Compound	Symmetry	Method	Result
Sc$_8$PTe$_4$S$_3$	#166	r2SCAN	elastic modulus c$_{11}$ 147 GPa; elastic modulus c$_{12}$ 45.2 GPa; elastic modulus c$_{13}$ 54.6 GPa; elastic modulus c$_{33}$ 149 GPa; elastic modulus c$_{44}$ 63.0 GPa; elastic modulus c$_{14}$ -18.3 GPa
Mo2Si4O7(PO4)4	P-1	r2SCAN+U	elastic modulus c$_{45}$ -2.6 GPa; elastic modulus c$_{46}$ -3.4 GPa; elastic modulus c$_{56}$ -6.4 GPa
CoNi2	P21/m	r2SCAN	elastic modulus c$_{11}$ 367 GPa; elastic modulus c$_{12}$ 167 GPa; elastic modulus c$_{13}$ 126 GPa; elastic modulus c$_{22}$ 378 GPa; elastic modulus c$_{23}$ 133 GPa; elastic modulus c$_{33}$ 406 GPa
CsCuRhF$_6$	#74	r2SCAN	elastic modulus c$_{11}$ 116 GPa; elastic modulus c$_{12}$ 41.1 GPa; elastic modulus c$_{13}$ 40.0 GPa; elastic modulus c$_{22}$ 101 GPa; elastic modulus c$_{23}$ 35.9 GPa; elastic modulus c$_{33}$ 72.4 GPa
Mg2Ir3PtSn4	P-4m2	r2SCAN	elastic modulus c$_{11}$ 134 GPa; elastic modulus c$_{12}$ 104 GPa; elastic modulus c$_{13}$ 106 GPa; elastic modulus c$_{33}$ 214 GPa; elastic modulus c$_{44}$ 19.4 GPa; elastic modulus c$_{66}$ 43.3 GPa
Ca$_2$ZrTiO$_6$	#14	r2SCAN	elastic modulus c$_{44}$ 108 GPa; elastic modulus c$_{55}$ 93.1 GPa; elastic modulus c$_{66}$ 104 GPa; elastic modulus c$_{15}$ 1.6 GPa; elastic modulus c$_{25}$ 6.8 GPa; elastic modulus c$_{35}$ -7.6 GPa
Mg4Se3S	Pmn21	r2SCAN+rVV10	elastic modulus c$_{44}$ 16.3 GPa; elastic modulus c$_{55}$ 16.4 GPa; elastic modulus c$_{66}$ 16.9 GPa
LaPd$_2$Zn$_3$	#191	r2SCAN	elastic modulus c$_{11}$ 139 GPa; elastic modulus c$_{12}$ 73.7 GPa; elastic modulus c$_{13}$ 91.6 GPa; elastic modulus c$_{33}$ 156 GPa; elastic modulus c$_{44}$ 39.1 GPa